DFT results

Task: estimate the r2SCAN+rVV10 result for Hf(MeCp)2Me(OMe) adsorbed on bare Mo(110) (coverage 0.65 per nm², intact) (remark: partly dissociated, with a bond stretched by over 18%; at best metastable, as a reacted form is lower in r2SCAN+rVV10).
Answer: closest bonding distance of adsorbate Hf to surface Mo 3.02 Å, closest bonding distance of adsorbate C to surface Mo 2.33 Å, closest bonding distance of adsorbate O to surface Mo 2.16 Å, closest bonding distance of adsorbate H to surface Mo 1.96 Å, largest Δd(Hf-C) on adsorption 0.487 Å and largest Δd(Hf-O) on adsorption 0.152 Å